DFT results

RhAu in I41/amd (on the lattice of RhPt) was studied in DFT-PBEsol, where its net magnetization equals 0.26 μ_B/atom.